First-principles data

With r²SCAN, we obtain for Ti substituting for Si at the asymmetric 82° grain boundary (-1 3 -2)/(-1 0 1) in C54 TiSi2 (lowest arrangement found, 4.97 antisite atoms per nm², with a the shortest axis and c the longest) (remark: not checked against measurements; a lower structure may exist) a mean segregation energy per antisite atom (segregated state minus substitutional state in bulk TiSi2) of -1.35 eV. With rev-vdW-DF2//r2SCAN+rVV10, we obtain for the reaction O-[C3H9Si]* + GaMe3 → O-GaMe2* + [C3H9Si]Me (GaMe3 = trimethylgallium) at a full inhibitor layer of (dimethylamino)trimethylsilane (bound by SiMe3(NMe2) + H* → SiC3H9* + C2H7N; 2.7 per nm²), less one molecule per cell, on amorphous Al2O3 with 7.2 OH per nm² (1.11 nm² cell) (remark: not checked against measurements; one patch of a glass that a learned potential made; the slab has a lower form) an energy of the adsorbed products relative to the separated reactants of 0.08 eV and an energy of the separated products relative to the separated reactants of 0.54 eV. Calculations on the gas-phase reaction SiF3(OiPr) → SiF3(OH) + propene with PBE0-D3(BJ) (remark: not checked against measurements) yield a HTS − H_reactants at 298 K, single step of 218.7 kJ/mol and a single-step entropy of activation, ΔS‡, at 298 K and 1 bar of 7 J/(mol K). With r2SCAN+rVV10, we obtain for threefold-coordinated Si atom bonded to two Si and one O, close to the SiO2/Si(001) interface (1.2 Å into the Si from interface 1, total charge 0, reaction: Si• + HF → Si-F + H) (remark: one path at one site in one model; the released atom ends up bonded, not free; not checked against measurements) an initial-state energy on the reaction path, measured from the bare neutral dangling bond and isolated HF of -0.49 eV, a relative energy of the final state (zero: separated neutral dangling bond and HF gas molecule) of -1.53 eV and a reaction energy for infinitely separated reactants and products of -0.39 eV. Calculations on the reaction HfCl4 → HfCl3* + Cl* at a full inhibitor layer of C6H6 (bound by C6H6 → C6H6*; 2.5 per nm²), less one molecule per cell, on bare Ru(0001) surface (slab cell with a surface area of 1.57 nm²) with optB88-vdW//r2SCAN+rVV10 (remark: not checked against measurements; the inhibitors move aside, over an unknown barrier) yield an energy of the adsorbed products relative to the separated reactants of -1.97 eV. With r2SCAN+rVV10//PBE0-D3(BJ), we obtain for the gas-phase reaction cyclo[CH2CH2CH2CH2CH2CH2CH2CH2] → cyclo[CH2CH2CH2CH2CH2CH2CHCH] + H2 (remark: not checked against measurements) a 298 K enthalpy of reaction of 120.6 kJ/mol. Calculations on one H2O molecule in Ta3N5 in non-crystalline form (lowest-energy interstitial site of one cell, centre 2.33 Å from the nearest pristine host atom, shortest contact with the host H···N 2.20 Å) with r2SCAN+rVV10 (remark: not checked against measurements; a learned potential made the glass; for the intact gas, which may also react with the glass) yield an E(host + dissolved gas) − E(host) − E(free gas) of -0.58 eV and a ZPE correction to E_sol of 0.12 eV. Calculations on the reaction IrCp(CO)2(g) + 9/4 H2(g) → Ir(s) + 3/4 CpH(g) + 2 CO(g) + 5/4 CH4(g) with CCSD(T) with measured sublimation enthalpies yield a reaction enthalpy at 298 K of -0.38 eV. With rev-vdW-DF2, we obtain for Ga in place of one Si atom 0.6 Å below the Ni-terminated δ-Ni2Si(100) surface (axes b < a < c) (remark: this method missed its lab check on pure metals) an energy change on moving the impurity to this site from an equivalent site 3.5 Å below the surface of -0.12 eV. With r²SCAN, we obtain for B on N's site at the coherent twin boundary through the cations on (111) in TiN (Fm-3m) a net atomic charge of B from Bader analysis, site nearest the fault plane of -1.75 e, a nearest-neighbour distance of B at the site closest to the fault plane of 2.113 angstrom, a QTAIM charge of B at a site remote from the fault of -1.79 e, a B nearest-neighbour distance far from the fault plane of 2.124 angstrom and a relaxation volume at a bulk-like site far from the fault plane of 3.1 Å^3. Calculations on an O atom (neighbours Ga at 1.83 Å (which has 4 O), Ga at 1.85 Å (4 O), In at 2.32 Å (6 O)) in amorphous indium gallium zinc oxide with an atomic ratio of In:Ga:Zn = 1:2:1 (defect-free, melt-quenched sample 4) with r2SCAN ΔSCF (remark: not checked against measurements; a learned potential made the glass) yield an O 1s BE shift vs. mean O BE of the defect-free film of 0.23 eV. Calculations on the gas-phase DEA channel V(NH2)4 + e⁻ → V(NH2)3⁻ + NH2 with CCSD(T)//ωB97X-D3(BJ) (remark: not checked against measurements; some of this molecule's thresholds have a large triples correction) yield a thermochemical threshold at 0 K of 2.98 eV.